DFT results

1. α-Si3N4 in P31c, interstitial As: r²SCAN nearest-neighbour As–N distance, charge state +3 2.00 angstrom, nearest-neighbour As–N distance, charge state +2 1.98 angstrom, nearest-neighbour As–N distance, charge state +1 2.00 angstrom, nearest-neighbour As–N distance, charge state 0 2.01 angstrom, nearest-neighbour As–N distance, charge state -1 2.03 angstrom, nearest-neighbour As–Si distance, charge state -2 2.54 angstrom
2. AlN, As_i center: DD-RSH-CAM (remark: the guest may have taken a host atom's site; this charge state isn't settled) nearest-neighbour As–N distance, charge state +5 1.75 angstrom, nearest-neighbour As–Al distance, charge state -3 2.15 angstrom
3. orthorhombic Ta3N5, As_i center: DD-RSH-CAM nearest-neighbour As–N distance, charge state +3 1.87 angstrom, nearest-neighbour As–N distance, charge state +1 1.98 angstrom, nearest-neighbour As–N distance, charge state -1 2.00 angstrom
4. GaN, As_i center: HSE nearest-neighbour As–N distance, charge state +3 1.78 angstrom, nearest-neighbour As–N distance, charge state +1 1.86 angstrom, nearest-neighbour As–N distance, charge state 0 1.76 angstrom, nearest-neighbour As–N distance, charge state -1 1.83 angstrom
5. Al7ScN8 in Cm, No. 8, As_i center, chemically ordered alloy: DD-RSH-CAM nearest-neighbour As–N distance, charge state +5 1.78 angstrom, nearest-neighbour As–N distance, charge state +3 1.82 angstrom, nearest-neighbour As–N distance, charge state +1 1.73 angstrom, nearest-neighbour As–N distance, charge state 0 1.79 angstrom, nearest-neighbour As–N distance, charge state -1 1.89 angstrom